Relaxed structures from a DFT study of the etch step HBr(g) → Br (on 3 Ir) + H (on 1 Ir) (HBr breaking its H-Br bond) on bare Ir(111)

They can include metastable forms and reference structures, such as a clean host or a free molecule. Learned potentials proposed many of the starting structures, and made any amorphous part.

A slab (BrHIr64), relaxed in r2SCAN+rVV10 with the first 32 atoms held:
66
Lattice="10.8437 0 0 -5.4218 9.3909 0 0 0 22.5" pbc="T T F"
Ir 0 1.565 6
Ir 2.711 1.565 6
Ir 5.422 1.565 6
Ir 8.133 1.565 6
Ir -1.355 3.913 6
Ir 1.355 3.913 6
Ir 4.066 3.913 6
Ir 6.777 3.913 6
Ir -2.711 6.261 6
Ir 0 6.261 6
Ir 2.711 6.261 6
Ir 5.422 6.261 6
Ir -4.066 8.608 6
Ir -1.355 8.608 6
Ir 1.355 8.608 6
Ir 4.066 8.608 6
Ir 1.355 0.783 8.213
Ir 4.066 0.783 8.213
Ir 6.777 0.783 8.213
Ir 9.488 0.783 8.213
Ir 0 3.13 8.213
Ir 2.711 3.13 8.213
Ir 5.422 3.13 8.213
Ir 8.133 3.13 8.213
Ir -1.356 5.478 8.213
Ir 1.355 5.478 8.213
Ir 4.066 5.478 8.213
Ir 6.777 5.478 8.213
Ir -2.711 7.826 8.213
Ir 0 7.826 8.213
Ir 2.711 7.826 8.213
Ir 5.422 7.826 8.213
Ir 0.005 0 10.389
Ir 8.122 0 10.391
Ir 4.064 2.345 10.388
Ir 6.769 2.345 10.392
Ir 9.484 2.349 10.388
Ir 1.357 2.367 10.424
Ir -2.711 4.702 10.392
Ir -0.002 4.703 10.397
Ir 2.707 4.697 10.393
Ir 5.42 4.695 10.387
Ir -4.065 7.047 10.384
Ir -1.341 7.045 10.431
Ir 1.349 7.044 10.394
Ir 4.043 7.034 10.419
Ir -2.706 9.388 10.394
Ir -0.01 9.387 10.4
Ir -0.007 1.553 12.567
Ir 2.713 1.562 12.565
Ir 5.426 1.573 12.569
Ir 8.136 1.564 12.569
Ir -1.386 3.891 12.563
Ir 1.356 3.862 12.595
Ir 4.099 3.896 12.562
Ir 6.779 3.913 12.568
Ir -2.732 6.253 12.567
Ir -0.036 6.272 12.586
Ir 2.757 6.284 12.595
Ir 5.434 6.261 12.565
Ir -4.075 8.606 12.563
Ir 1.366 8.642 12.561
Ir 4.076 8.62 12.566
Ir -1.364 8.62 12.655
H -1.366 8.598 14.241
Br 1.359 5.474 14.633
